Simulation summary

Compound	System	Functional	Theoretical bandgap energy [eV]
rhombohedral moly disulfide	2D sheet, 2 layers thick	r²SCAN	1.27